DFT results

Calculations on BiFr9Sb2 in #71 with PET-MAD-S 1.6 (machine-learned potential) yield an ω_max(Γ) of the simulation cell of 61.80 1/cm. Calculations on Pb6STe4Se in #8 with GFN1-xTB (tight binding) yield an ω_max(Γ) of the simulation cell of 243.2 1/cm and a Pb6STe5–Pb6SSe5 mixing energy (C2/m endmembers as reference) of -1.000 meV per atom. Calculations on Sc3YGe8 in #21 with MACE-MPA-0 (machine-learned potential) yield an ω_max(Γ) of the simulation cell of 231.6 1/cm. Calculations on Nb22TiTa in #12 with PET-OMat-S (machine-learned potential) yield an ω_max(Γ) of the simulation cell of 214.6 1/cm and a TiNb11–TaNb11 mixing energy (Cmmm endmembers as reference) of -0.336 meV per atom. With PET-OMAD-S (machine-learned potential), we obtain for Rb3CsGe2Cl6Br2 in #38 an ω_max(Γ) of the simulation cell of 251.1 1/cm and a Cs2GeCl3Br–Rb2GeCl3Br mixing energy (I4mm endmembers as reference) of 0.096 meV per atom. Calculations on Pb3Sn5S2Se2Te4 in #107 with PET-OMat-S (machine-learned potential) yield an ω_max(Γ) of the simulation cell of 186.3 1/cm. With PET-MAD-S 1.6 (machine-learned potential), we obtain for Ra4TeSH4 in #65 an ω_max(Γ) of the simulation cell of 804.7 1/cm and a Ra2TeH2–Ra2SH2 mixing energy (I4/mmm endmembers as reference) of 31.09 meV per atom. Calculations on Nb2LiKO6 in #146 with vdW-DF-cx yield an ω_max(Γ) of the simulation cell of 896.2 1/cm. With MACE-MPA-0 (machine-learned potential), we obtain for AgSr2SbO6 in #87 an ω_max(Γ) of the simulation cell of 618.0 1/cm. With DFT (PBEsol), we obtain for W5Ta3 in #229 an ω_max(Γ) of the simulation cell of 211.5 1/cm, a mixing enthalpy (reference states: W and Ta, both in space group Im-3m) of -103.9 meV per atom, a Poisson's ratio νH in the Hill approximation of 0.326, a longitudinal wave velocity of the polycrystalline aggregate of 4.779 km/s, a vt (polycrystal) of 2.428 km/s and a Debye temperature (elastic) of 319.8 K. With PET-OMat-S (machine-learned potential), we obtain for Pd2CoGeSb7 in #1 an ω_max(Γ) of the simulation cell of 247.6 1/cm. With SevenNet-l3i5 (machine-learned potential), we obtain for ScAg3AsPO8 in Cm an ω_max(Γ) of the simulation cell of 1026 1/cm. With DFT (PBEsol), we obtain for InTlKF7 in #38 an ω_max(Γ) of the simulation cell of 517.9 1/cm. Calculations on ordered K1.75Li0.25O in #215 with MACE-MPA-0 (machine-learned potential) yield an ω_max(Γ) of the simulation cell of 297.2 1/cm. Calculations on A15 Nb3Pb in Pm-3n with PET-OMat-S (machine-learned potential) yield an ω_max(Γ) of the simulation cell of 169.6 1/cm. Calculations on SnZnHg2S4 in P-42m with DFT (PBEsol) yield an ω_max(Γ) of the simulation cell of 283.5 1/cm.